Simulation summary

Si-site vacancy close to the SiO₂/4H-SiC interface, model 3 with SiO₂ on both polar faces, z = 5.8 Å on the 4H-SiC side of interface 1 (Si-face (0001) 4H-SiC against SiO₂), bonded to 4 C atoms; r²SCAN (remark: one site in one model; shallow levels aren't counted; the defect moves or rebonds away from this site; includes a wider rearrangement of the stack); stable charge with the Fermi level at the VBM of 4H-SiC: 2 e; stable charge with the Fermi level at the CBM of 4H-SiC: -3 e
V_O–2H complex near the Al₂O₃/4H-SiC(0001) interface, a-Al₂O₃, 0.8 Å from interface 1 with the Si-terminated (0001) face of 4H-SiC; HSE06 (remark: one site in one model; shallow levels aren't counted); stable charge with the Fermi level at the VBM of 4H-SiC: 2 e; stable charge with the Fermi level at the CBM of 4H-SiC: 0.00 e